Simulation summary

| formula | case | theory | remark | result |
|---|---|---|---|---|
| reactant complex of the gas-phase abstraction Rh(acac)3 + OH → Rh(CH3C(O)CHC(CH2)O)(acac)2 + H2O | doublet; acac: acetylacetonate | ωB97X-D3(BJ) | - | entropy at 298 K and 1 bar relative to the separated reactants -122.0 J/(mol K); C-O distance (additional bond between the two reactants) 2.34 Å; C-O Mayer bond order (additional bond between the two reactants) 0.22; total Hirshfeld charge on the first reactant's atoms 0.17 e; net spin population on the first reactant's atoms 0.22 |
| wurtzite GaN with Li on 12.5% of the cation sites and Nb on 12.5% of the cation sites | stress-free, one quasi-random Ga36Li6Nb6N48 cell, single domain | r2SCAN+rVV10 | the gap is narrow, which makes responses unsure; functionals disagree widely | clamped-ion piezoelectric constant e33 -0.70 C/m²; internal-strain part of the piezoelectric constant e33 0.60 C/m² |